First-principles data

According to RPBE, the Σ3 (112)[1-10] symmetric tilt grain boundary in bcc W (remark: not checked against measurements) has a work of separation of 5.84 J/m².

At the RPBE level, hcp Ru(10-10) / 6.9 Cl atoms nm⁻² / hcp Ru(10-10) (stack order bottom → top, close-packed rows ∥) (remark: the same calculation in r2SCAN missed its lab check; an idealized interface) shows a work of separation (at the weakest cut) of 1.00 J/m².